Calculated properties

Crystal	Symmetry	Theory	Alloy formation enthalpy from the Cm parent compounds Hf$_2$PtSe$_4$Te$_2$ and Hf$_2$PtS$_4$Te$_2$ [meV/atom]
Hf2PtSe2S2Te2	Cm	rVV10	-10.61